compound, space group, functional, result
cristobalite-type BAsO4, I-4, r2SCAN, net moment 0.00 μB/atom
ScHfNi2Pb2, P-4m2, r2SCAN, volume 19.8 Å³/atom